HgSnS (No. 156) by rev-vdW-DF2 -> volume 28 Å3/atom
TaAlW2 (No. 225) by PET-OMAD-S (machine-learned potential) -> single-crystal elastic constant C11 200.9 GPa, single-crystal elastic constant C12 220.3 GPa, single-crystal elastic constant C44 109.1 GPa
Li6YLuBi4 (C2/m) by PBEsol -> ΔEf -0.7 eV per atom
Cu2ZnIn2S5 (No. 8) by PBEsol -> calculated electronic band gap 0.0 eV
Cd3SnSe2Te2 (No. 42) by HSE06 -> calculated electronic band gap 0.0 eV
Cu2GaAlSe4 (No. 82) by LDA -> volume 21 Å3/atom
Rb2PdO2 (No. 36) by r2SCAN -> ρ_calc 5.598 g/cc, mean nearest-neighbor separation 2.350 Å, a 3.205 Å, b-axis lattice constant 11.28 Å, c 10.16 Å, avg. 1NN shell distance (Rb site) 2.788 Å
TaRhCoZn (No. 119) by PBEsol -> lowest zone-centre optic mode frequency (negative when imaginary) 141.0 cm^-1